Calculated properties

At the HSE06 on r2SCAN geometries level, InSb (F-43m) at a substitutional Sn doping level of 4.5×10²⁰ cm⁻³ (Sb-site dopant fraction x = 3.12%) (ordered neutral dopants, r2SCAN+rVV10 lattice parameters of the pristine host, spin-orbit coupling neglected) (remark: this method missed its lab check) shows a rigid-band blue shift of the absorption edge of the undoped host at the same hole density of 0.402 eV, a rigid-band optical mass of the undoped host at the same hole density of 0.370 m0 and an unscreened intraband plasma energy ħω_p of the dopant-free host with the Fermi level rigidly shifted to the same hole density of 1.30 eV.

According to DD-PBE0 on HSE06 geometries, Ca$_{\mathrm{Ga}}$ in β-Ga$_{2}$O$_{3}$ (charge +1, spin 1, on the Ga site with 6 O at a mean 2.00 Å, about C1 symmetry, nucleus: Ga with 4 O at 1.81 to 1.91 Å, 1.91 Å from the atom with the most spin) (remark: the isotropic part lacks core polarization) has a Fermi contact term for ⁶⁹Ga of -36.2 MHz and a Ga-69 dipolar hyperfine constant A$_{dip}$ (A∥ = A$_{iso}$ + 2A_dip) of 0.98 MHz.

According to RPBE-D3//r2SCAN+rVV10, SiH(NMe2)3 adsorbed on fluorinated anatase TiO2(101), with 5.2 terminal F and 5.2 bridging F per nm² (associative (non-dissociative) adsorption at 0.86 nm⁻²) (remark: not checked against measurements; the gap nearly closes, so it's sensitive to the cell and method; at best metastable, as a reacted form is lower in r2SCAN+rVV10) has an adsorption energy (negative if bound) of -1.07 eV.

At the r2SCAN+rVV10 level, a free-standing Hf$_{0.5}$Zr$_{0.5}$O$_{2}$ slab (parent phase: monoclinic P21/c, orientation: (111), cation layers: 6) (Hf and Zr in alternate planes, bare, doped with 1 Ti for Hf per 49 Å² cell, dopants in the outermost cation layer) (remark: not checked against measurements) shows an average ECN of Ti of 3.8, an average bond length d$_{avg}$ at the Ti site of 1.859 angstrom, a mean Ti Bader charge of 2.25 e and an avg. bond-vector change (far from dopants) of 0.01 angstrom.

According to r2SCAN on HSE06 geometries, Cu on Zn's site next to S on O's site in wurtzite ZnO (P63mc) (charge +2, spin 1/2, about C1 symmetry, nucleus: Zn with 4 O at 1.91 to 2.03 Å and 1 Cu at 2.59 Å, 2.59 Å from the atom with the most spin) has an atomic spin population (Voronoi partitioning) of 0.008 electrons.

According to PBEsol, Ru diffusion in Mo (bulk) (remark: the same calculation in r2SCAN missed its lab check) has a vacancy-mediated migration barrier of substitutional Ru on Mo sites, as an Ru–vacancy pair of 1.13 eV.

According to HSE06, Cr$_{\mathrm{Al}}$ in α-Al$_{2}$O$_{3}$ (charge +2, spin 1/2, about C1 symmetry, nucleus: O with 1 Cr at 1.78 Å and 3 Al at 1.92 to 2.16 Å, 1.78 Å from the atom with the most spin) has a net p-electron spin within the atom's projector augmented-wave sphere of -0.026 electrons.

At the r²SCAN level, Si$_{\mathrm{Al}}$ in Ta$_{2}$AlC (P6$_{3}$/mmc) (remark: not checked against measurements) shows a Si impurity formation energy, referenced to bulk Si and bulk Al of 0.36 eV.